Calculated properties

Q: What does MS2 give for a 2D form of HfZrTi2Se8 (εyy = +1%, other strain components zero, y in-plane and ⊥ shortest lattice vector)?
A: The ionization potential is 5.6 eV.